Calculated properties

r²SCAN predicts that LiKMoO4 in I-4, no. 82 (fixed LiAgMoO4 cell) has a mean distance to the nearest neighbour of 1.877 Å and a mean distance from the K site to its 4 nearest neighbours of 2.508 Å.

HSE06 predicts that BaGeF6 in R-3m, no. 166 (fixed BaSiF6 cell) has a mean distance to the nearest neighbour of 1.914 Å and a mean distance from the Ge site to its 6 nearest neighbours of 1.795 Å.

r²SCAN gives Y2S2Se in Immm, no. 71 (sheared by +2.25% between the [010] and [100] axes) a mean distance to the nearest neighbour of 2.753 Å, a shortest distance from S to its first shell of neighbours of 2.724 Å and a longest distance from S to its first shell of neighbours of 2.727 Å.

HSE06 gives TiNH in F-43m, no. 216 (sheared by +3% between the [001] and [110] axes) a mean distance to the nearest neighbour of 1.942 Å, a shortest distance from Ti to its first shell of neighbours of 1.937 Å and a longest distance from Ti to its first shell of neighbours of 2.143 Å.

r²SCAN gives SrHg3Ga in I4mm, no. 107 (fixed SrZn3Ga cell) a mean distance to the nearest neighbour of 2.610 Å and a mean distance from the Hg site to its first shell of neighbours of 2.641 Å.

r²SCAN predicts that hexagonal MoP (sheared by +4.5% between the [0001] and [11-20] axes) has a mean distance to the nearest neighbour of 2.408 Å, a shortest distance from Mo to its first shell of neighbours of 2.408 Å and a longest distance from Mo to its first shell of neighbours of 2.502 Å.

r²SCAN gives Ta2MoN3 in R32, no. 155 (+2% axial strain along [0001] at fixed cross-section) a mean distance to the nearest neighbour of 2.219 Å, a shortest distance from N to its first shell of neighbours of 2.215 Å and a longest distance from N to its first shell of neighbours of 2.236 Å.

HSE06 gives ordered ZnS0.2Te0.8 in R3m, no. 160 (sheared by +2.25% between the [11-20] and [0001] axes) a mean distance to the nearest neighbour of 2.559 Å, a shortest distance from Zn to its first shell of neighbours of 2.348 Å and a longest distance from Zn to its first shell of neighbours of 2.656 Å.

r²SCAN gives VRuGe in P-6m2, no. 187 (fixed NbRuGe cell) a mean distance to the nearest neighbour of 2.598 Å and a mean distance from the V site to its 14 nearest neighbours of 2.872 Å.

r²SCAN gives CdPb2SnTe4 in P2/m, no. 10 (fixed MgPb2SnTe4 cell) a mean distance to the nearest neighbour of 3.132 Å and a mean distance from the Cd site to its 6 nearest neighbours of 3.088 Å.

r²SCAN gives CdSn2As2 in R-3m, no. 166 (sheared by +3% between the [11-20] and [1-100] axes) a mean distance to the nearest neighbour of 2.780 Å, a shortest distance from Sn to its first shell of neighbours of 2.758 Å and a longest distance from Sn to its first shell of neighbours of 2.763 Å.

r²SCAN predicts that InAl4NAs4 in R3m, no. 160 (fixed InGa4NAs4 cell) has a mean distance to the nearest neighbour of 2.305 Å and a mean distance from the Al site to its first shell of neighbours of 2.386 Å.

r²SCAN gives InGa6As5Sb2 in Imm2 (+2% biaxial strain in the (001) plane, other dimensions held) a mean distance to the nearest neighbour of 2.555 Å, a shortest distance from As to its first shell of neighbours of 2.517 Å and a longest distance from As to its first shell of neighbours of 2.649 Å.

r²SCAN gives Zr3Bi2 in R-3m, no. 166 (fixed Ti3Bi2 cell) a mean distance to the nearest neighbour of 2.905 Å and a mean distance from the Zr site to its 11 nearest neighbours of 2.976 Å.

r²SCAN predicts that OsO2 in P42/mnm (+5.4% shear strain between [110] and [001]) has a mean distance to the nearest neighbour of 1.947 Å, a shortest distance from Os to its first shell of neighbours of 1.945 Å and a longest distance from Os to its first shell of neighbours of 2.022 Å.

r²SCAN gives Pt2B in I4/mcm, no. 140 (fixed Co2B cell) a mean distance to the nearest neighbour of 2.114 Å and a mean distance from the Pt site to its 15 nearest neighbours of 2.453 Å.

PBEsol gives CmCo2 in Fd-3m, no. 227 (atoms placed on the CmPt2 lattice) a mean distance to the nearest neighbour of 2.852 Å and a mean distance from the Co site to its 6 nearest neighbours of 2.697 Å.

r²SCAN gives IrCu in P4/nmm, no. 129 (fixed AgCu cell) a mean distance to the nearest neighbour of 2.655 Å and a mean distance from the Ir site to its 13 nearest neighbours of 2.805 Å.

r²SCAN predicts that AuCu3Zn4 in P4/mmm, no. 123 (sheared by +1.5% between the [100] and [001] axes) has a mean distance to the nearest neighbour of 2.575 Å, a shortest distance from Zn to its first shell of neighbours of 2.540 Å and a longest distance from Zn to its first shell of neighbours of 3.344 Å.

PBEsol gives Co5Ni in P4/mmm (on the lattice of Rh5Ni) a mean distance to the nearest neighbour of 2.610 Å and a mean distance from the Co site to its 12 nearest neighbours of 2.636 Å.

r²SCAN predicts that two-layer pseudowollastonite (CaSiO3) (+2.4% axial strain along [001] at fixed cross-section) has a mean distance to the nearest neighbour of 1.750 Å, a shortest distance from Ca to its first shell of neighbours of 2.281 Å and a longest distance from Ca to its first shell of neighbours of 2.654 Å.

r²SCAN gives AlB2 in P6/mmm, no. 191 (+1% axial strain along [0001] at fixed cross-section) a mean distance to the nearest neighbour of 1.948 Å, a shortest distance from B to its first shell of neighbours of 1.729 Å and a longest distance from B to its first shell of neighbours of 1.729 Å.

r²SCAN predicts that SrHOBr in P6_3mc, no. 186 (fixed SrHOCl cell) has a mean distance to the nearest neighbour of 1.803 Å and a mean distance from the Br site to its 13 nearest neighbours of 3.186 Å.

r²SCAN+rVV10 predicts that Tl3SeCl in C2/m, no. 12 (fixed Tl3SCl cell) has a mean distance to the nearest neighbour of 2.984 Å and a mean distance from the Se site to its 6 nearest neighbours of 2.997 Å.

r²SCAN predicts that TiW2C2 in Immm (on the lattice of TiV2C2) has a mean distance to the nearest neighbour of 2.027 Å and a mean distance from the W site to its 4 nearest neighbours of 2.068 Å.

HSE06+D3 gives Pb2ZnI6 in P-31m, no. 162 (fixed Pb2CdI6 cell) a mean distance to the nearest neighbour of 2.972 Å and a mean distance from the Zn site to its 6 nearest neighbours of 2.895 Å.

PBEsol predicts that ordered Hf0.5Zr0.5O2 in Pmmn, no. 59 (sheared by +0.75% between the [010] and [100] axes) has a mean distance to the nearest neighbour of 2.067 Å, a shortest distance from Hf to its first shell of neighbours of 2.064 Å and a longest distance from Hf to its first shell of neighbours of 2.065 Å.

r²SCAN predicts that InAl2N3 in P3m1 (+2.25% biaxial strain in the (10-10) plane, other dimensions held) has a mean distance to the nearest neighbour of 1.948 Å, a shortest distance from In to its first shell of neighbours of 2.102 Å and a longest distance from In to its first shell of neighbours of 2.236 Å.

r²SCAN predicts that AgBiS2 in P-4m2, no. 115 (fixed AgInS2 cell) has a mean distance to the nearest neighbour of 2.472 Å and a mean distance from the Bi site to its 4 nearest neighbours of 2.626 Å.

r²SCAN predicts that GaAlSe3 in R32, no. 155 (fixed GaAlS3 cell) has a mean distance to the nearest neighbour of 2.383 Å and a mean distance from the Se site to its 4 nearest neighbours of 2.440 Å.

PBEsol predicts that SrGaP in P4/nmm, no. 129 (fixed SrSnP cell) has a mean distance to the nearest neighbour of 2.537 Å and a mean distance from the Ga site to its first shell of neighbours of 2.277 Å.

PBEsol predicts that Lu2AlSn3O6 in C2/m, no. 12 (fixed Lu2ScSn3O6 cell) has a mean distance to the nearest neighbour of 2.126 Å and a mean distance from the Al site to its 6 nearest neighbours of 1.998 Å.